Calculated properties

## cubic diamond (C), lattice vacancy next to magnesium at a substitutional site, charge -2, spin 1, about D3d symmetry, nucleus: C with 4 C at 1.50 to 1.55 Å, 1.5 Å from the atom with the most spin, mean of 6 alike
r2SCAN on HSE06 geometries results
Voronoi spin population of the atom: -0.004 electrons

## zircon (ZrSiO4), oxygen monovacancy next to an oxygen monovacancy, charge -3, spin 1/2, about C1 symmetry, nucleus: Zr with 6 O at 2.20 to 2.68 Å and 1 Zr at 3.09 Å, with the most spin
PBEsol on HSE06 geometries results
Voronoi spin population of the atom: 0.486 electrons

## m-ZrO2, fluorine interstitial next to aluminum substituting for zirconium, charge -1, spin 1/2, about C1 symmetry, nucleus: F with 3 Zr at 2.15 to 2.64 Å and 3 O at 2.40 to 2.44 Å, part of the defect, 2.4 Å from the atom with the most spin
PBEsol on HSE06 geometries results
remark: this charge is never the stable one
Voronoi spin population of the atom: 0.001 electrons

## diamond-cubic Ge (Fd-3m), Pt on Ge's site, at the measured lattice, charge +1, spin 1/2, about C3v symmetry, nucleus: Ge with 4 Ge at 2.45 Å, 8.05 Å from the atom with the most spin, mean of 3 alike
r2SCAN on HSE06 geometries results
remark: sensitive to the k-mesh
Voronoi spin population of the atom: 0.008 electrons

## monoclinic HfO2, tungsten substituting for hafnium next to sulfur substituting for oxygen, charge 0, spin 1, on the O site with 3 Hf at a mean 2.08 Å, about C1 symmetry, nucleus: Hf with 7 O at 2.04 to 2.26 Å, 3.35 Å from the atom with the most spin
r2SCAN on HSE06 geometries results
Voronoi spin population of the atom: 0.006 electrons

## wurtzite GaN (P6_3mc), scandium substituting for gallium next to calcium substituting for gallium, charge 0, spin 1/2, about C1 symmetry, nucleus: Sc with 4 N at 2.01 to 2.08 Å, part of the defect, 4.9 Å from the atom with the most spin
DD-PBE0 on HSE06 geometries results
Voronoi spin population of the atom: 0.000 electrons

## zinc-blende SiGe (F-43m), Mn on Si's site, an ordered alloy, charge 0, spin 3/2, about C3v symmetry, nucleus: Si with 4 Ge at 2.38 to 2.40 Å, 3.92 Å from the atom with the most spin, mean of 3 alike
DD-PBE0 on HSE06 geometries results
remark: may be spin-contaminated; sensitive to the k-mesh
Voronoi spin population of the atom: 0.002 electrons

## HfSiO4 (I4_1/amd), hafnium monovacancy next to silicon on the hafnium site, charge -1, spin 1/2, about C1 symmetry, nucleus: Hf with 8 O at 1.98 to 2.36 Å, 2.36 Å from the atom with the most spin
PBEsol on HSE06 geometries results
Voronoi spin population of the atom: -0.007 electrons

## wurtzite AlN (P6_3mc), hafnium substituting for aluminum next to germanium substituting for aluminum, charge +1, spin 1/2, about C1 symmetry, nucleus: Hf with 4 N at 2.02 to 2.08 Å, part of the defect, 2.89 Å from the atom with the most spin
DD-PBE0 on HSE06 geometries results
remark: this charge is never the stable one
Voronoi spin population of the atom: 0.190 electrons

## HfZrO4 (Pc), La on Zr's site next to Sr on Hf's site, polar orthorhombic phase, Hf and Zr in alternate (001) planes, charge 0, spin 1/2, about C1 symmetry, nucleus: La with 8 O at 2.20 to 2.91 Å, part of the defect, 4.7 Å from the atom with the most spin
r2SCAN on HSE06 geometries results
remark: the defect's images may have set the spin's place
Voronoi spin population of the atom: 0.007 electrons

## diamond cubic Si (Fd-3m), Au on Si's site next to interstitial Li, charge 0, spin 1, about C3v symmetry, nucleus: Si with 3 Si at 2.33 Å and 1 Au at 2.36 Å, 2.36 Å from the atom with the most spin
r2SCAN on HSE06 geometries results
remark: the ground state is unsure
Voronoi spin population of the atom: 0.013 electrons

## cubic InP (F-43m), carbon substituting for phosphorus next to carbon substituting for phosphorus, charge +1, spin 1/2, about Cs symmetry, nucleus: C with 1 C at 1.26 Å and 3 In at 2.34 to 2.57 Å, part of the defect, 5.12 Å from the atom with the most spin
r2SCAN on HSE06 geometries results
remark: this charge is never the stable one
Voronoi spin population of the atom: -0.001 electrons

## hexagonal La2O3 (P-3m1), N on O's site next to N on O's site, charge +1, spin 1/2, on the O site with 6 La at a mean 2.73 Å and the O site with 4 La at a mean 2.39 Å, about Cs symmetry, nucleus: La with 6 O at 2.33 to 2.86 Å and 2 N at 2.50 to 2.94 Å, 2.94 Å from the atom with the most spin
PBEsol on HSE06 geometries results
remark: this charge is never the stable one
Voronoi spin population of the atom: 0.050 electrons

## β-Si3N4 (P6_3/m), rhodium substituting for silicon, charge -2, spin 3/2, about Cs symmetry, nucleus: Rh with 4 N at 2.00 to 2.07 Å, part of the defect and with the most spin
HSE06 hybrid DFT results
Voronoi spin population of the atom: 2.100 electrons
integrated s spin density inside the atomic PAW sphere: 0.007 electrons
p-projected spin magnetization within the atom's PAW sphere: 0.067 electrons
d contribution to the site's PAW-sphere spin magnetisation: 1.877 electrons
f-electron spin density integrated over the atomic PAW sphere: 0.001 electrons

## 4H-SiC, vanadium substituting for silicon next to fluorine substituting for carbon, 4H polytype, charge +1, spin 3/2, on the hexagonal site of C and the quasi-cubic site of Si, about C1 symmetry, nucleus: Si with 4 C at 1.87 to 1.89 Å, 5.31 Å from the atom with the most spin
HSE06 hybrid DFT results
remark: this charge is never the stable one; a state with opposed spins is lower; the ground state is unsure
Voronoi spin population of the atom: 0.025 electrons
integrated s spin density inside the atomic PAW sphere: 0.005 electrons
p-projected spin magnetization within the atom's PAW sphere: 0.008 electrons
d contribution to the site's PAW-sphere spin magnetisation: 0.005 electrons

## α-Al2O3 (R-3c), nickel substituting for aluminum, charge -2, spin 1/2, about C1 symmetry, nucleus: Al with 6 O at 1.81 to 2.07 Å, 2.76 Å from the atom with the most spin
r2SCAN on HSE06 geometries results
Voronoi spin population of the atom: 0.000 electrons